Calculated properties

We ran r2SCAN on ScGaSn [Cmcm] and found that its volume is 21 A^3/atom.
We ran r2SCAN on Ni2PtAl3 [P4/mmm] and found that its volume is 13 A^3/atom.
When V$_6$O$_7$F$_5$ [P1] is calculated with r2SCAN+U, the volume is 11 A^3/atom.
We ran r2SCAN on Sc$_6$RuZn$_5$ [Cmmm] and found that its volume is 18 A^3/atom.
We ran r2SCAN+rVV10 on C$_{12}$H$_{12}$O$_4$ [P2$_1$] and found that its volume is 8 A^3/atom.
We ran r2SCAN+U on Tl2SrNpF8 [Pmmm] and found that its volume is 18 A^3/atom.
When Ti$_5$Sb [P$\bar{6}$2m] is calculated with r2SCAN, the volume is 18 A^3/atom.
When KBe$_2$AlF$_8$ [R$\bar{3}$m] is calculated with r2SCAN, the volume is 14 A^3/atom.
We ran r2SCAN on YAg2O4 [C2/c] and found that its volume is 13 A^3/atom.
We ran r2SCAN+rVV10 on La$_3$CTe [P2$_1$/m] and found that its volume is 30 A^3/atom.
We ran r2SCAN on MgAg2In [P63/mmc] and found that its volume is 20 A^3/atom.
We ran r2SCAN+U+rVV10 on NaTlCo$_2$Cl$_6$ [C2/c] and found that its volume is 27 A^3/atom.